First-principles data

optB88-vdW//rev-vdW-DF2 run on reaction Ru(Me-amd)2(CO)2* → Ru(CH3NC(CH3)NCH2)(Me-amd)(CO)2* + H* on Ru(0001) precovered with 23.9 B per nm², 1.59 nm² cell, Me-amd: N,N'-dimethylacetamidinate (remark: the same calculation in rev-vdW-DF2 missed its lab check on clean surfaces' barriers; the surface itself rearranges; the saddle has no imaginary mode on a rigid slab; the search may have missed a lower arrangement of the layer) finished: activation barrier from the adsorbed reactant = 0.89 eV
optB88-vdW//rev-vdW-DF2 run on ligand dissociation step Rh(acac)(CO)2(ad) → acac(ad) + Rh(CO)2(ad) on the (100) facet of Rh, acac: acetylacetonate (remark: the same calculation in rev-vdW-DF2 missed its lab check) finished: activation barrier from the adsorbed reactant = 0.96 eV, energy of the transition state relative to the gas-phase reactant = -3.04 eV
rev-vdW-DF2 run on Si2H6* → SiH3SiH2* + H* step on Si-terminated CoSi2(111) at a 1,4-diisopropyl-1,4-diazabutadiene (iPr-dad) precoverage of 0.7 nm⁻², 1.49 nm² cell, iPr-dad: 1,4-diisopropyl-1,4-diazabutadiene (remark: this method missed its lab check on clean surfaces' barriers) finished: activation barrier from the adsorbed reactant = 0.49 eV, reverse activation barrier from the separately adsorbed products = 1.55 eV, energy of the transition state relative to the gas-phase reactant = 0.03 eV
rev-vdW-DF2 run on HfF4* dissociation to HfF3* + F* over Si-terminated HfSi(210) (lattice constants b < c < a) (remark: this method missed its lab check) finished: activation barrier from the adsorbed reactant = 0.82 eV, energy of the transition state relative to the gas-phase reactant = -1.45 eV
r²SCAN+rVV10//rev-vdW-DF2 run on reaction AlCl* → Al* + Cl* on Al/Cu-terminated η2-CuAl(001) (axes b < c < a) (remark: the same calculation in rev-vdW-DF2 missed its lab check) finished: activation barrier from the adsorbed reactant = 0.44 eV, energy of the transition state relative to the gas-phase reactant = -1.71 eV
RPBE//rev-vdW-DF2 run on Ni(CH2CHCH2)2* scission to Ni(CH2CHCH2)(CH2CCH2)* + H* over Ni-terminated δ-phase Ni2Si (100) (lattice axes b < a < c) carrying 8.6 preadsorbed SiCl per nm², lateral cell area: 1.05 nm² (remark: the layer has a lower arrangement that the search missed; the surface itself rearranges; the layer rearranges into a higher form than its reference, and a lower one may exist; the barrier may be too low, as DFT didn't follow the whole path; the reactant is unbound in this method, so this means little) finished: activation barrier from the adsorbed reactant = 6.24 eV
RPBE//rev-vdW-DF2 run on cyclo[C(CH3)CHCCHCH](ads) → cyclo[C(CH2)CHCCHCH](ads) + H(ads) on Al-terminated ZrAl3(110) (D0_23 structure) finished: activation barrier from the adsorbed reactant = 1.28 eV
r²SCAN+rVV10//rev-vdW-DF2 run on reaction MoH2(EtCp)2* → MoH2(EtCp)* + (EtCp)* on Mo(110) precovered with 9.1 H per nm², lateral cell area: 1.75 nm² (remark: the same calculation in rev-vdW-DF2 missed its lab check on clean surfaces' barriers; an adsorbate's ring lies on the surface, and has nearly left its metal; only an estimate, as no saddle converged) finished: activation barrier from the adsorbed reactant = 0.56 eV